Simulation summary

At the r2SCAN+rVV10 with HSE06 band edges level, a rhombohedral Ba3W2O9(11-23)/rhombohedral LaAlO3(11-20) junction shows a VBO (film relative to the substrate) of -0.75 eV and a CBO (film relative to the substrate) of -1.07 eV.
According to HSE06 with spin–orbit coupling, the InAlN (In fraction 0.125)/AlGaN (Al fraction 0.0625) heterojunction, pseudomorphic on GaN(0001) has a CBO (second layer relative to the first layer) of -0.576 eV, a calculated bandgap of the first layer of 4.338 eV and a calculated bandgap of the second layer of 3.346 eV.
At the r2SCAN+rVV10 with HSE06 band edges level, orthorhombic TiGe2(111)/6H SiC(10-10) (remark: this method failed a lab check: a barrier's change between two metals on one substrate) shows a φ_Bn of 1.28 eV and a φ_Bp of 1.64 eV.
At the r2SCAN+rVV10 level, the cubic YPd3(100)/cubic NiO(100) interface (remark: this method failed a lab check: work of separation) shows a work of separation (WoS) of 2.26 J m-2.